According to rVV10, RuCo₂VTa₂ [C2/m, No. 12] (remark: doubtful: it includes the strain energy of another functional's geometry) has a heat of formation of -0.3 eV atom⁻¹. At the DFT-r2SCAN level, CaSn2Bi [P4/mmm] shows a lowest zone-center optical phonon frequency (negative if imaginary) of 36.12 cm-1. According to vdW-DF3-opt2, Hg₃Sb₂AsP₃ [Cm, No. 8] (remark: doubtful: it includes the strain energy of another functional's geometry) has a heat of formation of 0.1 eV atom⁻¹. At the PET-OMat-S (machine-learned potential) level, Pd₄CoFeTa₂ [Cmmm, No. 65] shows a lowest zone-center optical phonon frequency (negative if imaginary) of 46.46 cm-1. According to DFT-r2SCAN, OsTaLiSi [F4̄3m, No. 216] has a hole effective mass (harmonic mean over directions) of 0.492 m_0. According to DFT-r2SCAN, LaMg₂Sr [P4/mmm, No. 123] has a heat of formation of -0.1 eV atom⁻¹. At the DFT-HSE06 level, Zn₃Cd₂S₄Se [I4̄m2, No. 119] (remark: doubtful) shows a hole effective mass (harmonic mean over directions) of 0.434 m_0. At the DFT (LDA) level, Y2ScInN4 [Pmmm] shows a hole effective mass (harmonic mean over directions) of 0.404 m_0. At the DFT-r2SCAN level, AgCd2GaTe4 [I-42m] (-0.5% biaxial strain in the (001) plane) shows an atomic volume of 33 Å3/atom. According to DFT-HSE06, ZnPt₂Ag [I4̄m2, No. 119] has a theoretical band gap of 0.0 eV. According to DFT-PBEsol, ThSeF2 [Pmmn] (remark: without LO-TO splitting) has a top zone-centre optical mode of 396 cm-1. According to HISS, KIBr₂ [P6₃/mmc, No. 194] has a theoretical lowest direct bandgap of 3.454 eV, a hole effective mass (harmonic mean over directions) of 1.962 m_0, a VRH shear modulus G of 1.24 GPa, a Hill-averaged Young's modulus of 3.55 GPa, a single-crystal elastic constant C11 of 8.68 GPa and a single-crystal elastic constant C12 of 5.48 GPa.